{"compound": "O abstraction from HCOOH* to give CHOH* and O* on Ru(101̄5) bearing 1.8 PhEt per nm²", "system": "1.69 nm² cell, PhEt: ethylbenzene", "method": "r2SCAN+rVV10//rev-vdW-DF2", "remark": "the same calculation in rev-vdW-DF2 missed its lab check on clean surfaces' barriers; the clean surface was searched harder than the layer; the clean surface's cell may differ in width", "difference in gas-referenced transition-state energy between the covered and clean surfaces (covered − clean) [eV]": 0.07}
{"compound": "the reaction Mo(CH2CHCHCH2)3* + O* → Mo(CH2CHCHCH2)2(CH2CHCCH2)* + OH* on Mo(110) precovered with 9.1 O per nm²", "system": "1.75 nm² cell", "method": "RPBE//rev-vdW-DF2", "remark": "the clean surface's cell may differ in width", "difference in gas-referenced transition-state energy between the covered and clean surfaces (covered − clean) [eV]": 3.41}
{"compound": "reaction Rh(cod)(Cp)* → Rh(cod)* + (Cp)* on Rh(211) precovered with 7.9 NH per nm²", "system": "1.78 nm² cell, cod: 1,5-cyclooctadiene", "method": "RPBE//rev-vdW-DF2", "remark": "it binds differently on the clean surface", "difference in gas-referenced transition-state energy between the covered and clean surfaces (covered − clean) [eV]": 3.78}
{"compound": "reaction chd* → cyclo[CH2CHCHCHCHCH]* + H* on Ir(111) precovered with 1.9 (Cp) per nm²", "system": "1.61 nm² cell, chd: 1,3-cyclohexadiene", "method": "r2SCAN+rVV10//rev-vdW-DF2", "remark": "the same calculation in rev-vdW-DF2 missed its lab check on clean surfaces' barriers; the layer has a lower arrangement that the search missed; the clean surface's cell may differ in width", "difference in gas-referenced transition-state energy between the covered and clean surfaces (covered − clean) [eV]": 0.57}